amorphous Ga2O3, one triplet O2 molecule, at one cell's bottleneck, centred 2 Å from the nearest atom of the undisturbed glass, closest contact O to Ga 2.14 Å, at the transition state; r²SCAN+rVV10 (remark: a learned potential made the glass; bonds of the glass change; the search can miss sites where the gas takes an electron or reacts; the gas only turns or shifts at the saddle; a lower path may be missing); harmonic vibrational frequency of the guest's highest mode with the glass atoms frozen: 1440 cm⁻¹; 2nd highest harmonic vibrational wavenumber of the guest in the rigid glass: 370 cm⁻¹; guest harm. vib. freq. (3rd highest, glass fixed): 310 cm⁻¹; 4th highest harmonic normal-mode frequency of the gas species with the glass network fixed: 280 cm⁻¹; 5th highest harmonic normal-mode frequency of the gas species with the glass network fixed: 220 cm⁻¹